{"formula": "LaSeS", "sg": "Cm", "xc": "HSE06", "remark": "doubtful: it includes the strain energy of another functional's geometry", "energy of mixing from LaSe2 and LaS2 in the Immm structure [meV/atom]": 17.42}